Simulation summary

amorphous HfO$_{2}$ film surface with an areal OH density of 6.7/nm², reaction O-H* + HfI4 → O-HfI3* + HI at a full inhibitor layer of bis(dimethylamino)dimethylsilane (bound by SiMe2(NMe2)2 + H* → SiC4H12N* + C2H7N; 1.7 per nm²), 1.19 nm² of surface per supercell; r2SCAN+rVV10 (remark: not checked against measurements; one patch of a glass that a learned potential made; other bonds change too); reaction energy to the adsorbed products, relative to the separated reactants -2.75 eV
gas-phase dissociation mmp → CH3OCH2C(CH3)2 + O, parent molecule: 1-methoxy-2-methyl-2-propoxyl radical; B2GP-PLYP-D3(BJ)//ωB97X-D3(BJ) (remark: not checked against measurements); BDE at 0 K 3.82 eV
p(2×2)-O/Ir(111) (0.25 ML, fcc hollow), N atom (bonded to 2 C and Zr; N-C 1.45 Å, N-Zr 2.11 Å) of intact adsorbed ZrCp(NMe2)3, adsorbed at an areal density of 0.98/nm²; r2SCAN+rVV10; height above the topmost non-hydrogen atom of the adsorbate-free surface 4.2 angstrom
gaseous MoMe6, name: hexamethylmolybdenum; binary-encounter-Bethe (BEB) theory on Hartree-Fock orbitals with an ωB97M-V threshold (remark: not checked against measurements; Hartree-Fock's electronic state may differ from DFT's); maximum total electron-impact ionization cross section 23.5 Å²; electron energy E$_{max}$ at peak ionization cross section 72 eV